formula & symmetry & system & method & remark & result \\
\hline
GaInTeS5 & P1, triclinic & - & PBEsol & doubtful: it relaxed to a cell whose proportions differ from the given one's by over 8% & electron band mass 0.86 mₑ \\
TiMo2Al & F-43m & (110) surface, 11.0 Å film & r2SCAN & - & γ_surf 2.22 J m⁻² \\
SrMg2Ag & - & (001) film, about 13 Å thick & HSE06 & - & workfunction 3.27 eV \\
CuSrCl4 & I4/mcm, tetragonal & - & r2SCAN & - & highest spin moment of any atom 0.553 Bohr magnetons; median optical transition energy E_med 8.923 eV \\
cesium borohydride(001) & F-43m, cubic & 14.4 Å thick film & LDA & - & computed min. direct gap 5.522 eV \\
In2AlGa6Ag3La3 & F222, orthorhombic & - & r2SCAN & - & computed E_gap 0.00 eV \\
HfZr2N & Immm & (010) surface, 10.9 Å film & HSE06 & doubtful: it includes the strain energy of another functional's geometry & γ_surf 1.80 J m⁻² \\
Ni4Ta3(100) & I4/mmm, tetragonal & 7.8 Å thick film & r2SCAN & - & workfunction 4.05 eV \\
Ir2Ca3Si4 & C2/m, monoclinic & neutral Ir(Ca) defect (15-fold site), 27-atom host supercell, chemical potentials taken from the elemental phases & LDA & doubtful: it includes the strain energy of another functional's geometry & ΔE_f 2.82 eV \\
Hf3Zr2Ge3 & P63/mcm & - & OFR2 & - & density of states N(E) averaged over approximately E_F ± 0.4 eV 0.507 states/eV per atom \\
Cu12PtCo & R-3, rhombohedral & - & HSE06 & not the ground state & ΔH_f -0.05 eV per atom \\
SnMgRbCs & Amm2, orthorhombic & Sb(Sn) defect (site 1 of 2), substituted fraction x = 1/8 & r2SCAN & doubtful & net μ_spin per cell 0.250 Bohr magnetons; highest spin moment of any atom 0.024 Bohr magnetons \\
Cr2CoGe & F-43m & In substituting for Ge, 1 in 8 & r2SCAN & doubtful & density of states N(E) averaged over approximately E_F ± 0.4 eV 0.512 states/eV per atom; spin polarization near the Fermi level 80.43 %; net μ_spin per cell 7.441 Bohr magnetons; highest spin moment of any atom 2.909 Bohr magnetons \\
Ga2PtCa(010) & Cmcm, orthorhombic & 10.1 Å thick film & WC & doubtful: it includes the strain energy of another functional's geometry & γ_surf 0.99 J m⁻² \\
PbO & Pnma & sheet, 1 layer & rev-vdW-DF2 & - & IP 4.89 eV \\
PdCs2I2Cl4(100) & I4/mmm, tetragonal & 16.1 Å thick film & TM & - & conduction band minimum below the vacuum level 5.10 eV \\
ordered Ta0.5Nb0.5C(100) & P4/nmm, tetragonal & 7.9 Å thick film & HSE06 & - & computed E_gap 0.00 eV \\
Mg4ZnSn3 & P4/mmm & (110) surface, 4.5 Å film & r²SCAN+D3(BJ)-ATM & doubtful & density of states N(E) averaged over approximately E_F ± 0.2 eV 0.427 states/eV per atom \\
SnCd2Se2S2 & P1, triclinic & - & r2SCAN & - & ΔH_f -0.62 eV per atom \\
SnCa2S2O2 & Pbam, orthorhombic & - & GAM & - & directionally averaged hole effective mass (harmonic mean) 1.335 mₑ \\
L12 titanium trialuminide & - & Fe(Al) defect, substituted fraction x = 1/24 & r2SCAN & - & a 3.943 Å; average distance from the impurity site to the 12 nearest atoms 2.743 Å; volumetric strain based on volume per atom -1.000 % \\
AuPt2Fe(11-20) & R-3m, rhombohedral & 8.3 Å thick film & r2SCAN & - & workfunction 4.83 eV \\
PtTi3 & Pm-3n, cubic & Ag(Pt) defect, substituted fraction x = 1/8 & PBEsol & - & ΔE_sub 2.55 eV \\
ZrP2O6F2 & P-3m1, trigonal & - & SevenNet-0+D3(BJ) (machine-learned potential) & - & atomic volume 13.7 Å³ per atom \\
ScKTe2 & Cmcm, orthorhombic & - & HSE06 & - & computed E_gap 1.62 eV \\
BiSrAs & Cmcm, orthorhombic & neutral As(Bi) defect, 30-atom simulation cell & LDA & doubtful: the cells may differ in a second way, such as a distortion that only some of them made, so their differences needn't come from the stated change & density of states N(E) averaged over approximately E_F ± 0.4 eV 0.370 states/eV per atom \\
Sc3Ni4Ge2Si2 & Immm & neutral Si-on-Ge antisite, 33-atom cell & r²SCAN+rVV10 & - & density of states N(E) averaged over approximately E_F ± 0.4 eV 0.476 states/eV per atom \\
Cu2CaAs2(100) & P4/nmm, tetragonal & 6.2 Å thick film & r²SCAN+SOC & - & workfunction 4.39 eV \\
Cu4As(110) & I4/m, tetragonal & 8.2 Å thick film & r²SCAN+D3(BJ) & - & density of states N(E) averaged over approximately E_F ± 0.2 eV 0.326 states/eV per atom \\
BaPt2GeBi(100) & P21/m, monoclinic & 14.3 Å thick film & r²SCAN+SOC & - & density of states N(E) averaged over approximately E_F ± 0.2 eV 0.473 states/eV per atom \\
ordered ScP0.5As0.5 & R-3m, rhombohedral & N(P) defect, substituted fraction x = 1/13 & HSE06 & - & ΔE_sub 1.12 eV \\
Sc10Sn3Sb3 & P31m & In substituting for Sb, 1 in 9 & mBEEF & doubtful: it includes the strain energy of another functional's geometry & ΔE_sub 1.06 eV \\